Calculated properties

When a single Si vacancy in the near-interface region of HfO2 on (001)-oriented Si (8.5 Å into the Si from interface 1, the upper (001) face of Si against HfO2, at a site bonded to 4 Si) is calculated with HSE06 (remark: one site in one model; the defect moves or rebonds away from this site; not converged with the cell's size; this method missed its lab check), the transition level above valence band of amorphous HfO2 (-1/-2) is 3.30 eV and the transition level below conduction band of amorphous HfO2 (-1/-2) is 2.26 eV.

When oxygen vacancy near the a-Al2O3/a-InGa3Zn2O8 interface (0.7 Å into the amorphous Al2O3 from interface 1) is calculated with r2SCAN (remark: one site in one model; one charge is only metastable; a lower structure may be missing; the same calculation in HSE06 missed its lab check), the transition level above valence band of amorphous InGa3Zn2O8 (+2/+1) is 3.58 eV and the transition level above valence band of amorphous InGa3Zn2O8 (+2/0) is 3.06 eV.

When O-doped wurtzite Al0.75Sc0.25N with O on 6.25% of anion sites and charge-compensating vacancies on 2.08% of cation sites ((0001) film at 0% biaxial strain, one quasi-random Al35Sc12N45O3 cell) is calculated with r2SCAN+rVV10 (remark: not checked against measurements), the static permittivity perpendicular to c (at fixed strain) is 8.85 and the static permittivity along c (at fixed strain) is 11.52.

We ran scalar-relativistic r2SCAN on an isolated neutral Be–Cs atom pair (lowest electronic state found, spin-unrestricted) and found that its net number of unpaired spins (0.125 Å apart) is 3, its net number of unpaired spins (0.15 Å apart) is 3, its net number of unpaired spins (0.2 Å apart) is 3, its net number of unpaired spins (0.25 Å apart) is 3, its net number of unpaired spins (0.3 Å apart) is 3 and its net number of unpaired spins (0.35 Å apart) is 3.

When gaseous NiI⁻ (triplet, anion of: nickel monoiodide) is calculated with ωB97X-D3(BJ) (remark: a ground state's spin is unsure), the zero-point energy is 0.011 eV and the harmonic wavenumber is 179 cm-1.

When Hf0.5Zr0.5O2:La,Ge (P21/c monoclinic), La on 12.5% and Ge on 6.25% of cation sites, compensating vacancies on 3.12% of O sites (stress-free, one quasi-random Hf13Zr13La4Ge2O62 cell) is calculated with LDA, the mean static permittivity (at fixed strain) is 20.0, the lowest principal static permittivity (at fixed strain) is 16.8, the middle principal static permittivity (at fixed strain) is 21.2 and the highest principal static permittivity (at fixed strain) is 21.8.

When ScCu2Si2 (I4/mmm, tetragonal) (r2SCAN structure) is calculated with PBEsol, the mean Fermi velocity is 7.26 ×10⁵ m/s.

When Al on Hf's site next to a vacancy of O in HfZrO4 (Pc) (polar orthorhombic phase, Hf and Zr in alternate (001) planes, charge +2, spin 1/2, on the O site with 2 Hf and 2 Zr at a mean 2.19 Å, about C1 symmetry, nucleus: Zr with 6 O at 2.01 to 2.23 Å, 3.22 Å from the atom with the most spin) is calculated with r2SCAN on HSE06 geometries (remark: the isotropic part lacks core polarization; in a test radical the isotropic part was over 25% off the all-electron value), the axial ⁹¹Zr hyperfine coupling b (A∥ = a + 2b) is 0.21 MHz.

We ran RPBE//rev-vdW-DF2 on CH2NH adsorbed on Si-terminated CoSi2(111) (remark: the same calculation in rev-vdW-DF2 missed its lab check) and found that its adsorption energy (negative if bound) is -0.89 eV and its formation energy (against CH4(g), NH3(g) and H2(g)) is 1.57 eV.

We ran r2SCAN on a Ga atom (bonded to 4 O at 1.80 to 1.90 Å) (the lower in coupling of 2 such) in a-InGaZnO4 (cooling rate 3 K/ps) (defect-free, quenched sample 1) (remark: such values missed their lab check; a learned potential made the glass) and found that its quadrupole coupling C_Q of ⁷¹Ga is 13.7 MHz and its field-gradient asymmetry η is 0.42.

When the reaction MoF6* + Si* → MoF5* + SiF* on Si-terminated Mo5Si3(110) is calculated with RPBE//rev-vdW-DF2 (remark: this method puts whole depositions too far uphill), the reaction energy (each species adsorbed separately) is -1.30 eV.

We ran r2SCAN+rVV10 on a surface Rh atom (bonded to 9 Rh, and to Ga of the adsorbate; level with the adsorbate-free surface's top heavy atom; one of 2 alike) beside reacted GaMe3 (split into CH3Ga (on Rh) and 2 × CH3 (on Rh)) on pristine Rh(111) (coverage 1.01 per nm²) (remark: other products may be lower) and found that its shortest bond length Rh-Rh is 2.65 Å, its longest bond length Rh-Rh is 2.77 Å and its bond length Rh-Ga (to the adsorbate) is 2.42 Å.